Relaxed structures from a DFT study of a C vacancy near the interface of nitrided SiO2 on the polar faces of 4H-SiC

They can include metastable forms and reference structures, such as a clean host or a free molecule. Learned potentials proposed many of the starting structures, and made any amorphous part.

A periodic cell (C82H3N13O62Si122, charge -1, net moment 1 μB), relaxed in r2SCAN:
282
Lattice="11.0972 0 0 -0.4268 11.089 0 -0.4669 -0.38 26.8402" pbc="T T T"
C 7.967 0.705 0.544
C 2.011 2.063 0.72
C 3.27 7.293 0.709
C 0.193 7.954 0.697
C 10.114 2.944 0.799
C 6.322 6.52 0.766
N 4.985 1.38 0.933
C 1.2 5.065 0.865
N 8.357 8.79 0.893
N 5.383 9.571 0.879
N 2.431 10.254 0.949
N 10.527 10.975 0.899
N 7.078 3.612 0.973
N 4.174 4.284 0.987
N 9.235 5.83 1.008
Si 9.711 1.137 1.313
Si 5.009 7.859 1.3
Si 10.029 9.294 1.309
Si 7.084 10.01 1.268
Si 1.559 0.328 1.376
Si 6.661 1.906 1.359
Si 3.738 2.587 1.387
Si 0.749 3.34 1.43
Si 8.761 4.141 1.438
Si 5.824 4.779 1.448
Si 2.926 5.518 1.443
Si 8.032 7.08 1.414
Si 1.977 8.557 1.351
Si 4.116 10.764 1.385
Si -0.173 6.255 1.476
C 9.659 1.136 3.205
C 6.69 1.859 3.245
C 4.976 7.777 3.211
C 1.976 8.507 3.242
C 10.109 9.243 3.217
C 7.107 10.033 3.192
C 1.553 0.385 3.257
C 3.69 2.587 3.281
C 0.732 3.343 3.288
C 8.817 4.093 3.3
C 5.839 4.83 3.309
C 2.865 5.57 3.306
C -0.132 6.292 3.322
C 7.963 7.059 3.283
C 4.115 10.741 3.271
Si 6.253 0.145 3.894
Si 3.246 0.867 3.943
Si 0.273 1.615 3.881
Si 8.387 2.357 3.891
Si 5.407 3.089 3.912
Si 2.437 3.832 3.93
Si 10.536 4.564 3.932
Si 7.542 5.33 3.929
Si 4.568 6.066 3.918
Si 1.577 6.798 3.926
Si 9.675 7.539 3.912
Si 6.683 8.301 3.871
Si 3.692 9.013 3.885
Si 0.704 9.753 3.899
Si 8.818 10.491 3.852
C 0.237 1.644 5.74
C 6.252 0.142 5.791
C 8.383 2.36 5.776
C 5.414 3.093 5.793
C 2.435 3.838 5.809
C 10.542 4.575 5.807
C 7.545 5.323 5.805
C 4.57 6.066 5.801
C 1.579 6.809 5.814
C 9.671 7.528 5.789
C 6.682 8.283 5.775
C 3.697 9.011 5.787
C 0.701 9.75 5.79
C 8.818 10.482 5.753
C 3.225 0.865 5.851
Si 9.659 1.123 6.385
Si 6.691 1.863 6.422
Si 3.71 2.594 6.433
Si 0.724 3.326 6.418
Si 8.827 4.085 6.408
Si 5.841 4.822 6.428
Si 2.865 5.57 6.426
Si -0.133 6.306 6.417
Si 7.967 7.047 6.423
Si 4.981 7.79 6.427
Si 1.99 8.548 6.444
Si 10.101 9.246 6.407
Si 7.113 10.002 6.412
Si 4.111 10.738 6.442
Si 1.416 0.42 6.546
C 9.675 1.101 8.257
C 6.727 1.863 8.309
C 3.788 2.622 8.302
C 0.766 3.265 8.292
C 8.843 4.084 8.279
C 5.858 4.825 8.315
C 2.882 5.576 8.302
C -0.114 6.293 8.292
C 7.977 7.034 8.314
C 4.993 7.78 8.318
C 2 8.591 8.338
C 10.094 9.205 8.288
C 7.133 9.987 8.303
C 4.172 10.732 8.329
Si 2.153 1.881 8.844
Si -0.475 10.951 8.756
Si 8.002 0.621 8.93
Si 5.03 1.369 8.941
Si 10.115 2.815 8.855
Si 7.146 3.591 8.933
Si 1.181 5.053 8.888
Si 9.279 5.8 8.928
Si 6.275 6.544 8.945
Si 0.306 8.026 8.946
Si 8.412 8.761 8.937
Si 4.155 4.334 8.953
Si 3.279 7.317 8.961
Si 5.428 9.497 8.953
Si 2.425 10.393 9.046
C 2.067 2.048 10.742
C 10.104 2.829 10.707
C -0.066 -0.1 10.779
C 8.009 0.625 10.83
C 5.017 1.359 10.843
C 7.155 3.593 10.832
C 1.182 5.093 10.751
C 9.287 5.797 10.833
C 6.289 6.541 10.844
C 8.432 8.774 10.833
C 4.162 4.324 10.863
C 3.293 7.268 10.87
C 0.302 8.013 10.859
C 5.436 9.479 10.858
C 2.466 10.216 10.941
Si 0.759 3.312 11.13
Si 9.744 1.127 11.402
Si 6.723 1.866 11.442
Si 8.887 4.056 11.428
Si 8.007 7.044 11.435
Si 10.146 9.288 11.444
Si 1.61 0.385 11.505
Si 3.72 2.588 11.456
Si 5.881 4.816 11.478
Si 2.859 5.535 11.487
Si -0.101 6.271 11.478
Si 5.001 7.749 11.496
Si 2.006 8.491 11.503
Si 7.142 9.994 11.456
Si 4.171 10.72 11.489
C 0.757 3.315 12.864
C 9.751 1.162 13.319
C 6.708 1.878 13.317
C 8.017 7.053 13.304
C 7.134 10.004 13.35
C 3.709 2.603 13.378
C 8.922 4.046 13.353
C 5.923 4.827 13.398
C 2.842 5.498 13.433
C -0.109 6.247 13.442
C 4.987 7.718 13.424
C 1.985 8.475 13.395
C 10.136 9.311 13.376
C 4.166 10.709 13.383
C 1.609 0.411 13.512
Si 0.377 1.832 13.895
Si 8.435 2.351 13.915
Si 2.231 3.728 13.885
Si -0.353 4.375 13.887
Si 7.682 5.324 13.922
Si 9.698 7.581 13.948
Si 3.703 8.978 13.943
Si 8.831 10.551 13.938
Si 6.282 0.155 13.959
Si 3.354 0.883 14.02
Si 5.443 3.121 13.989
Si 6.719 8.259 13.975
Si 4.569 5.959 14.055
Si 1.583 6.724 14.088
Si 0.735 9.741 14.076
C 0.748 3.301 15.189
O 7.966 5.446 15.543
H 6.734 8.249 15.457
O 8.425 2.191 15.562
O 3.507 8.932 15.572
O 8.587 10.739 15.583
N 6.333 0.411 15.708
O 3.663 0.969 15.651
O 4.568 5.681 15.702
N 9.526 7.773 15.668
N 5.4 3.102 15.759
N 0.75 9.427 15.833
N 1.643 6.788 15.877
Si 7.958 0.757 16.193
Si 5.085 1.464 16.302
H 0.727 3.281 16.279
Si 2.146 8.432 16.298
Si 9 6.32 16.428
Si 5.027 4.493 16.73
O 10.366 5.441 16.721
Si -0.609 8.773 16.703
Si 0.62 6.256 17.188
O 6.133 5.169 17.723
O 0.036 7.684 17.739
O 7.955 0.877 17.777
O 3.926 3.932 17.831
O 8.235 6.775 17.752
O 2.598 8.418 17.832
O 9.763 9.684 17.836
O 4.931 1.522 17.924
Si 6.885 6.354 18.518
O 1.165 5.657 18.622
O 5.965 7.681 18.683
O 0.288 0.648 18.826
Si 4.007 2.591 18.751
O 2.525 1.986 18.965
Si 10.015 10.469 19.219
Si 7.635 0.392 19.273
O 6.04 10.347 19.316
Si 2.477 8.854 19.364
O 2.083 10.422 19.383
Si 1.728 0.74 19.569
Si 5.546 8.843 19.733
O 9.011 -0.239 19.802
O 7.438 5.823 19.936
Si 0.684 6.383 20.032
O 3.958 8.782 19.997
O 7.413 1.738 20.138
O 10.141 6.227 20.126
O 1.442 7.84 20.107
O 4.622 2.818 20.223
O -0.374 9.808 20.561
Si 8.803 5.529 20.755
O 8.923 3.899 20.865
O 6.24 8.453 21.134
O 1.415 0.868 21.17
Si 7.916 2.714 21.342
O 1.185 5.657 21.399
Si 5.122 2.622 21.743
Si 0.206 10.677 21.828
O 6.544 3.388 21.905
O 5.431 1.077 22.147
O 8.562 6.139 22.223
O 7.588 10.433 22.162
O 8.648 1.842 22.498
Si 6.601 9.209 22.499
O 10.518 0.048 22.77
O 3.98 3.123 22.757
O 1.256 9.909 22.796
Si 8.963 0.333 23.006
Si 1.281 5.785 23.004
O 5.296 9.809 23.234
Si 5.271 0.239 23.525
O 1.825 4.375 23.547
Si 7.719 6.612 23.497
O 2.33 6.929 23.451
O 7.327 8.166 23.451
O 6.386 5.709 23.669
O -0.112 6.125 23.737
O 3.71 0.231 23.858
Si 3.176 3.663 24.043
Si 2.027 10.365 24.157
O 8.613 0.012 24.57
O 4.577 7.323 24.681
O 6.133 0.866 24.765
O 4.189 4.685 24.781
Si 5.284 5.869 24.834
O 8.625 6.54 24.811
Si 2.98 7.53 24.797
O 2.567 9.067 24.929
O 1.495 0.139 25.118
O 2.638 2.534 25.067
Si 10.114 6.053 25.104
O -0.064 2.164 25.209
O 8.258 2.365 25.343
Si 7.589 0.864 25.518
O 9.963 4.469 25.456
Si 1.412 1.657 25.69
Si 9.72 2.912 25.826
O 2.522 6.71 26.125
O -0.3 7.15 26.121
O 6.113 5.877 26.211
H 0.785 4.698 26.615

A periodic cell (C82H3N13O62Si122), relaxed in r2SCAN:
282
Lattice="11.0972 0 0 -0.4268 11.089 0 -0.4669 -0.38 26.8402" pbc="T T T"
C 7.956 0.695 0.542
C 2 2.051 0.721
C 3.26 7.279 0.702
C 0.182 7.94 0.688
C 10.104 2.933 0.797
C 6.311 6.506 0.763
N 4.972 1.367 0.938
C 1.19 5.051 0.866
N 8.339 8.778 0.887
N 5.367 9.563 0.885
N 10.514 10.962 0.896
N 7.067 3.6 0.976
N 4.162 4.267 0.995
N 9.224 5.818 1.009
N 2.42 10.242 0.95
Si 9.698 1.127 1.304
Si 4.997 7.845 1.292
Si 1.967 8.541 1.337
Si 10.014 9.279 1.291
Si 7.07 10.001 1.259
Si 1.547 0.316 1.364
Si 6.65 1.894 1.354
Si 3.725 2.571 1.387
Si 0.739 3.326 1.427
Si 8.751 4.129 1.432
Si 5.813 4.765 1.446
Si 2.916 5.505 1.439
Si 8.019 7.067 1.407
Si 4.101 10.754 1.384
Si -0.183 6.242 1.469
C 9.646 1.125 3.203
C 6.676 1.849 3.244
C 4.965 7.765 3.208
C 1.968 8.488 3.232
C 10.09 9.225 3.202
C 7.093 10.022 3.188
C 1.537 0.367 3.253
C 3.676 2.569 3.292
C 0.722 3.327 3.291
C 8.808 4.082 3.299
C 5.827 4.815 3.312
C 2.856 5.555 3.307
C -0.141 6.277 3.321
C 7.95 7.046 3.28
C 4.098 10.733 3.281
Si 8.805 10.478 3.838
Si 6.242 0.136 3.889
Si 3.221 0.851 3.947
Si 0.26 1.599 3.869
Si 8.373 2.349 3.881
Si 5.393 3.076 3.913
Si 2.427 3.82 3.929
Si 10.527 4.549 3.928
Si 7.53 5.317 3.925
Si 4.559 6.054 3.915
Si 1.568 6.783 3.918
Si 9.661 7.521 3.9
Si 6.672 8.289 3.864
Si 3.682 8.999 3.878
Si 0.686 9.723 3.861
C 0.23 1.617 5.743
C 0.675 9.695 5.745
C 8.806 10.47 5.744
C 6.239 0.138 5.79
C 8.37 2.355 5.769
C 5.395 3.077 5.801
C 2.428 3.828 5.813
C 10.542 4.554 5.811
C 7.536 5.31 5.805
C 4.564 6.058 5.802
C 1.575 6.796 5.813
C 9.659 7.503 5.781
C 6.674 8.275 5.773
C 3.69 9.003 5.786
C 3.177 0.843 5.897
Si 9.634 1.118 6.365
Si 6.682 1.859 6.419
Si 3.692 2.586 6.444
Si 0.727 3.305 6.415
Si 8.822 4.078 6.405
Si 5.833 4.813 6.428
Si 2.862 5.563 6.423
Si -0.136 6.291 6.412
Si 7.956 7.034 6.417
Si 4.977 7.782 6.423
Si 1.986 8.533 6.429
Si 10.077 9.217 6.384
Si 7.102 9.993 6.404
Si 4.106 10.727 6.442
Si 1.359 0.314 6.463
C 9.656 1.115 8.239
C 6.732 1.873 8.309
C 3.782 2.621 8.317
C 0.789 3.223 8.297
C 8.854 4.087 8.278
C 5.862 4.826 8.316
C 2.885 5.587 8.303
C -0.106 6.29 8.288
C 7.984 7.038 8.311
C 4.996 7.786 8.316
C 1.995 8.633 8.332
C 10.103 9.215 8.27
C 7.138 9.991 8.298
C 4.201 10.744 8.329
Si -0.099 -0.107 8.701
Si 7.993 0.625 8.931
Si 10.119 2.819 8.858
Si 7.156 3.599 8.938
Si 1.194 5.055 8.894
Si 9.285 5.805 8.93
Si 6.28 6.548 8.947
Si 0.311 8.033 8.944
Si 8.415 8.766 8.932
Si 5.049 1.384 8.953
Si 2.184 1.931 8.972
Si 4.163 4.347 8.965
Si 3.286 7.332 8.965
Si 5.445 9.495 8.958
Si 2.503 10.41 9.044
C -0.031 -0.08 10.731
C 10.118 2.843 10.707
C 8.022 0.635 10.826
C 2.089 2.082 10.809
C 7.167 3.605 10.834
C 1.192 5.105 10.753
C 9.297 5.808 10.832
C 6.299 6.554 10.844
C 8.445 8.788 10.825
C 5.03 1.375 10.851
C 4.175 4.34 10.871
C 3.301 7.284 10.869
C 0.313 8.022 10.851
C 5.447 9.49 10.859
C 2.477 10.241 10.927
Si 0.762 3.338 11.159
Si 9.76 1.141 11.392
Si 8.896 4.07 11.436
Si 8.018 7.057 11.435
Si 10.162 9.3 11.43
Si 1.626 0.403 11.523
Si 6.74 1.879 11.45
Si 3.749 2.613 11.494
Si 5.895 4.831 11.487
Si 2.869 5.549 11.496
Si -0.094 6.282 11.484
Si 5.012 7.76 11.502
Si 2.014 8.504 11.501
Si 7.154 10.005 11.459
Si 4.189 10.737 11.497
C 0.761 3.338 12.885
C 9.767 1.171 13.306
C 6.722 1.89 13.319
C 8.028 7.067 13.299
C 7.145 10.016 13.347
C 3.726 2.622 13.399
C 8.933 4.059 13.357
C 5.935 4.84 13.401
C 2.851 5.513 13.435
C -0.099 6.263 13.441
C 4.997 7.73 13.425
C 1.996 8.493 13.385
C 10.15 9.33 13.359
C 4.177 10.722 13.382
C 1.621 0.426 13.511
Si 0.387 1.848 13.905
Si 8.449 2.361 13.915
Si 2.24 3.746 13.903
Si -0.347 4.394 13.908
Si 7.693 5.34 13.925
Si 9.708 7.599 13.945
Si 3.714 8.99 13.946
Si 8.843 10.562 13.934
Si 6.296 0.167 13.964
Si 3.369 0.897 14.03
Si 5.463 3.136 14.007
Si 6.731 8.271 13.977
Si 4.579 5.97 14.063
Si 1.593 6.741 14.091
Si 0.746 9.754 14.076
C 0.757 3.311 15.206
O 7.974 5.467 15.541
H 6.744 8.263 15.458
O 8.447 2.194 15.557
O 3.513 8.948 15.57
O 8.603 10.749 15.575
N 6.348 0.42 15.707
O 3.678 0.976 15.655
O 4.573 5.683 15.703
N 9.531 7.796 15.66
N 5.421 3.111 15.768
N 0.759 9.442 15.826
N 1.652 6.806 15.872
Si 7.975 0.764 16.197
Si 5.101 1.472 16.312
H 0.739 3.285 16.296
Si 2.154 8.447 16.303
Si 9.008 6.343 16.428
Si 5.039 4.502 16.741
O 10.375 5.462 16.703
Si -0.604 8.794 16.701
Si 0.627 6.271 17.186
O 6.148 5.183 17.718
O 8.243 6.797 17.749
O 0.043 7.7 17.729
O 7.968 0.883 17.778
O 3.938 3.936 17.834
O 2.606 8.429 17.833
O 9.771 9.705 17.83
O 4.942 1.529 17.93
Si 6.895 6.368 18.52
O 1.169 5.667 18.614
O 5.969 7.69 18.678
O 0.293 0.661 18.834
Si 4.016 2.597 18.76
O 2.534 1.991 18.969
Si 10.021 10.48 19.223
Si 7.641 0.397 19.277
O 6.044 10.354 19.311
Si 2.483 8.861 19.369
O 2.086 10.428 19.382
Si 1.735 0.747 19.577
Si 5.552 8.851 19.732
O 9.015 -0.238 19.804
O 7.449 5.83 19.931
Si 0.692 6.384 20.033
O 3.965 8.789 19.999
O 7.42 1.743 20.14
O 10.149 6.229 20.126
O 1.448 7.842 20.104
O 4.63 2.827 20.229
O -0.367 9.81 20.559
Si 8.81 5.532 20.756
O 8.928 3.903 20.869
O 6.25 8.455 21.129
O 1.424 0.867 21.178
Si 7.923 2.716 21.347
O 1.196 5.652 21.394
Si 5.128 2.621 21.749
Si 0.211 10.674 21.83
O 6.55 3.384 21.916
O 5.428 1.072 22.145
O 8.563 6.144 22.223
O 7.586 10.436 22.166
O 8.657 1.843 22.502
Si 6.601 9.209 22.498
O 10.522 0.042 22.772
O 3.986 3.117 22.765
O 1.256 9.9 22.799
Si 8.968 0.332 23.005
Si 1.286 5.777 22.999
O 5.292 9.802 23.23
Si 5.266 0.231 23.52
O 1.825 4.368 23.549
Si 7.716 6.613 23.494
O 2.334 6.92 23.45
O 7.324 8.167 23.455
O 6.382 5.708 23.669
O -0.11 6.116 23.731
O 3.707 0.223 23.864
Si 3.176 3.657 24.045
Si 2.026 10.354 24.159
O 8.618 0.013 24.573
O 4.575 7.317 24.703
O 6.127 0.856 24.765
O 4.186 4.678 24.791
Si 5.283 5.861 24.834
O 8.622 6.534 24.81
Si 2.977 7.521 24.797
O 2.56 9.057 24.938
O 1.493 0.129 25.125
O 2.634 2.53 25.074
Si 10.111 6.044 25.092
O -0.071 2.154 25.211
O 8.246 2.364 25.348
Si 7.583 0.859 25.509
O 9.96 4.463 25.459
Si 1.407 1.649 25.683
Si 9.713 2.905 25.82
O 2.51 6.694 26.123
O -0.302 7.136 26.118
O 6.113 5.859 26.214
H 0.775 4.682 26.617

A periodic cell (C82H3N13O62Si122, charge +3, net moment 1 μB), relaxed in r2SCAN:
282
Lattice="11.0972 0 0 -0.4268 11.089 0 -0.4669 -0.38 26.8402" pbc="T T T"
C 7.982 0.707 0.537
C 3.266 7.263 0.65
C 2.021 2.062 0.708
C 6.323 6.513 0.737
C 0.221 7.928 0.653
C 10.123 2.943 0.787
N 5.002 1.381 0.923
C 1.207 5.05 0.859
N 8.381 8.791 0.891
N 5.402 9.578 0.866
N 2.451 10.261 0.942
N 10.542 10.974 0.898
N 7.087 3.611 0.97
N 4.184 4.279 0.974
N 9.239 5.828 1.007
Si 7.107 10.025 1.236
Si 1.573 0.338 1.337
Si 9.718 1.145 1.288
Si 6.68 1.905 1.337
Si 3.749 2.585 1.346
Si 5.03 7.88 1.275
Si 1.996 8.586 1.328
Si 10.047 9.304 1.283
Si 4.142 10.774 1.35
Si 0.755 3.325 1.411
Si 8.769 4.133 1.418
Si 5.832 4.771 1.429
Si 2.933 5.494 1.419
Si 8.049 7.085 1.399
Si -0.166 6.234 1.455
C 1.576 0.381 3.246
C 9.681 1.134 3.207
C 6.707 1.859 3.238
C 4.984 7.775 3.185
C 1.994 8.497 3.22
C 10.128 9.236 3.206
C 7.126 10.03 3.178
C 4.14 10.738 3.249
C 3.71 2.594 3.258
C 0.741 3.335 3.29
C 8.827 4.089 3.293
C 5.85 4.83 3.297
C 2.877 5.565 3.288
C -0.123 6.288 3.309
C 7.972 7.059 3.275
Si 0.719 9.744 3.849
Si 8.83 10.491 3.831
Si 6.277 0.147 3.869
Si 3.288 0.876 3.866
Si 0.291 1.61 3.855
Si 8.402 2.357 3.879
Si 5.426 3.091 3.89
Si 2.45 3.831 3.902
Si 10.54 4.561 3.912
Si 7.551 5.327 3.914
Si 4.579 6.062 3.895
Si 1.586 6.783 3.896
Si 9.686 7.534 3.896
Si 6.698 8.302 3.852
Si 3.714 9.013 3.858
C 8.832 10.479 5.746
C 6.271 0.14 5.778
C 3.293 0.879 5.798
C 0.292 1.615 5.781
C 8.411 2.351 5.779
C 5.432 3.094 5.785
C 2.446 3.839 5.791
C 10.546 4.571 5.796
C 7.556 5.324 5.798
C 4.577 6.065 5.786
C 1.584 6.797 5.792
C 9.687 7.539 5.787
C 6.691 8.283 5.764
C 3.709 9.006 5.768
C 0.725 9.739 5.786
Si 1.579 0.385 6.245
Si 9.675 1.106 6.379
Si 6.706 1.861 6.41
Si 3.731 2.619 6.398
Si 0.737 3.351 6.392
Si 8.83 4.086 6.402
Si 5.851 4.826 6.415
Si 2.876 5.57 6.405
Si -0.13 6.304 6.404
Si 7.975 7.048 6.412
Si 4.995 7.78 6.411
Si 2.016 8.509 6.411
Si 10.101 9.256 6.398
Si 7.121 9.996 6.396
Si 4.146 10.721 6.401
C 9.704 1.107 8.262
C 6.71 1.863 8.301
C 3.733 2.593 8.278
C 0.73 3.319 8.274
C 8.827 4.088 8.275
C 5.845 4.819 8.305
C 2.873 5.566 8.288
C -0.134 6.305 8.282
C 7.983 7.046 8.306
C 4.99 7.779 8.305
C 1.992 8.524 8.312
C 10.131 9.263 8.295
C 7.123 9.997 8.295
C 4.125 10.74 8.302
Si 7.974 0.624 8.947
Si 2.053 2.159 8.913
Si 10.083 2.845 8.876
Si 7.131 3.595 8.942
Si 1.167 5.104 8.9
Si 9.265 5.803 8.939
Si 5.008 1.371 8.951
Si 4.147 4.341 8.958
Si 6.273 6.544 8.95
Si 3.3 7.272 8.97
Si 0.288 8.009 8.966
Si 8.396 8.766 8.95
Si 5.426 9.482 8.959
Si 2.511 10.158 9.014
Si 10.451 10.953 8.984
C 2.036 2.049 10.739
C 10.08 2.835 10.716
C -0.103 -0.099 10.84
C 7.99 0.631 10.833
C 4.996 1.365 10.834
C 7.137 3.597 10.831
C 1.163 5.101 10.751
C 9.27 5.799 10.836
C 6.272 6.543 10.84
C 8.415 8.778 10.834
C 5.414 9.483 10.848
C 4.143 4.324 10.855
C 3.278 7.267 10.864
C 0.278 8.011 10.861
C 2.422 10.229 10.87
Si 0.715 3.338 11.162
Si 1.588 0.389 11.536
Si 9.7 1.155 11.457
Si 6.704 1.877 11.459
Si 3.718 2.598 11.479
Si 8.859 4.067 11.455
Si 5.866 4.821 11.495
Si 2.843 5.534 11.509
Si -0.126 6.268 11.508
Si 7.987 7.043 11.453
Si 4.987 7.747 11.513
Si 1.978 8.475 11.509
Si 10.116 9.26 11.497
Si 7.121 9.997 11.475
Si 4.158 10.732 11.485
C 0.745 3.316 12.881
C 9.73 1.166 13.34
C 6.687 1.882 13.317
C 7.999 7.056 13.308
C 3.69 2.605 13.373
C 8.905 4.046 13.364
C 5.906 4.829 13.398
C 2.827 5.498 13.434
C -0.124 6.247 13.448
C 4.97 7.72 13.422
C 1.97 8.482 13.375
C 10.114 9.31 13.389
C 7.111 10.005 13.35
C 4.139 10.71 13.358
C 1.595 0.409 13.493
Si 0.36 1.834 13.917
Si 8.406 2.357 13.946
Si 2.217 3.732 13.907
Si -0.371 4.379 13.918
Si 7.664 5.329 13.943
Si 3.685 8.98 13.946
Si 6.259 0.16 13.971
Si 3.339 0.885 14.026
Si 5.427 3.128 14.013
Si 9.675 7.579 13.979
Si 6.7 8.26 13.993
Si 8.803 10.549 13.965
Si 4.554 5.96 14.077
Si 1.569 6.73 14.106
Si 0.718 9.735 14.093
C 0.74 3.292 15.204
O 7.957 5.452 15.548
H 6.708 8.255 15.471
O 3.641 0.968 15.64
O 8.397 2.186 15.576
O 3.484 8.95 15.561
O 8.556 10.738 15.59
N 6.304 0.412 15.703
O 4.553 5.678 15.706
N 9.499 7.78 15.678
N 5.376 3.105 15.761
N 0.736 9.426 15.825
N 1.642 6.799 15.868
Si 7.927 0.752 16.223
Si 5.059 1.466 16.32
H 0.721 3.267 16.292
Si 2.138 8.442 16.321
Si 8.992 6.318 16.451
O 10.372 5.444 16.68
Si -0.627 8.78 16.72
Si 5.017 4.5 16.759
Si 0.618 6.252 17.19
O 6.137 5.177 17.721
O 0.035 7.683 17.725
O 7.916 0.869 17.794
O 3.915 3.932 17.839
O 8.238 6.766 17.772
O 2.601 8.423 17.838
O 9.754 9.695 17.836
O 4.909 1.523 17.928
Si 6.883 6.352 18.547
O 1.167 5.65 18.607
O 5.968 7.679 18.696
O 0.29 0.644 18.834
Si 3.995 2.596 18.775
O 2.518 1.99 18.982
Si 10.013 10.471 19.233
Si 7.623 0.385 19.305
O 6.029 10.342 19.343
Si 2.478 8.854 19.382
O 2.085 10.42 19.387
Si 1.728 0.737 19.584
O 9.008 -0.241 19.81
Si 5.543 8.835 19.754
O 7.443 5.814 19.956
Si 0.693 6.369 20.028
O 3.955 8.766 20.014
O 10.154 6.214 20.124
O 1.438 7.828 20.101
O 7.415 1.737 20.16
O 4.634 2.827 20.23
O -0.374 9.794 20.563
Si 8.817 5.522 20.762
O 8.938 3.898 20.885
O 1.418 0.853 21.186
O 6.238 8.438 21.154
Si 7.931 2.713 21.358
O 1.213 5.631 21.384
Si 5.139 2.62 21.747
Si 0.21 10.658 21.829
O 6.559 3.38 21.932
O 5.421 1.069 22.151
O 8.595 6.148 22.234
O 7.578 10.44 22.173
O 8.67 1.842 22.515
Si 6.599 9.21 22.508
O 10.53 0.02 22.786
O 4.001 3.127 22.768
O 1.261 9.887 22.804
Si 8.979 0.327 22.998
Si 1.317 5.772 22.977
O 5.295 9.8 23.258
O 2.378 6.913 23.428
Si 5.268 0.232 23.523
Si 7.742 6.633 23.49
O 7.334 8.179 23.474
O 1.84 4.377 23.574
O 6.413 5.717 23.678
O -0.065 6.144 23.729
O 3.712 0.218 23.892
Si 3.198 3.662 24.043
Si 2.025 10.354 24.154
O 8.635 0.023 24.578
O 6.129 0.867 24.774
O 4.203 4.686 24.807
Si 5.306 5.859 24.824
O 8.653 6.562 24.819
O 4.591 7.319 24.757
Si 2.998 7.538 24.761
O 2.545 9.051 24.955
O 1.498 0.125 25.137
O 2.659 2.538 25.085
Si 10.137 6.05 25.058
O -0.055 2.168 25.202
O 8.254 2.387 25.351
Si 7.594 0.876 25.481
O 9.989 4.483 25.468
Si 1.423 1.655 25.656
Si 9.728 2.917 25.796
O 2.518 6.694 26.121
O -0.261 7.167 26.111
O 6.143 5.865 26.217
H 0.785 4.666 26.608
